Br4 Sn1 Sr1 (#10) | r²SCAN+rVV10 | electron mass within layers 0.54 m_e | electron density of states mass 2.0 m_e | effective density of conduction states at 300 K 7e+19 per cm³ | distance to the next conduction band 0.85 eV | hole mass 1.3 m_e | hole mass within layers 1.1 m_e
C7H7CaNO6 (C2/c) | r²SCAN+rVV10 | electron mass within layers 6.5 m_e | electron density of states mass 6.3 m_e | effective density of conduction states at 300 K 3.9e+20 per cm³ | distance to the next conduction band 0.00 eV | hole mass 6.8 m_e | hole mass within layers 4.6 m_e